Within PBEsol, BaPdH2 (R-3m, rhombohedral) is found to have a K_0 of 31 GPa.
MgZnGa (P63/mmc) was studied in PET-OMat-S (machine-learned potential), where its K_0 equals 49 GPa.
NbSi2C3 (I-4m2, tetragonal) was studied in PBEsol, where its K_0 equals 206 GPa.
Within PET-OMAD-S (machine-learned potential), ScInN2 (R-3m, rhombohedral) is found to have a K_0 of 184 GPa.
Within HSE06, Ag3Co (I4/mmm, tetragonal) (remark: not the ground state) is found to have a K_0 of 94 GPa.
Within PET-OMat-S (machine-learned potential), BaGa4Si3 (P4/mmm, tetragonal) is found to have a K_0 of 53 GPa.
Mg2Sc2Cu3Zn (P-4m2, tetragonal) was studied in PBEsol, where its K_0 equals 85 GPa.
TaWMoP3 (Cm, monoclinic) was studied in PET-MAD-S 1.6 (machine-learned potential), where its K_0 equals 202 GPa.
WRu2Cu (Cmcm, orthorhombic) was studied in PBEsol, where its K_0 equals 298 GPa.
V4AuC2S (P-6m2, hexagonal) was studied in PBEsol, where its K_0 equals 216 GPa.
Zr6C (P-31m) was studied in PET-MAD-S 1.6 (machine-learned potential), where its K_0 equals 88 GPa.
Within PET-OMat-S (machine-learned potential), KBaV2O6 (Fm-3m, cubic) is found to have a K_0 of 159 GPa.
Within HSE06, ZrTi2CuN (P4/mmm, tetragonal) is found to have a K_0 of 175 GPa.
Li2Ba2PAs (P-6m2, hexagonal) was studied in LDA, where its K_0 equals 44 GPa.
Within PET-OMat-S+D3(BJ) (machine-learned potential), NbRuAs (F-43m, cubic) is found to have a K_0 of 186 GPa.
La2InAl (P4/mmm, tetragonal) was studied in HSE06, where its K_0 equals 53 GPa.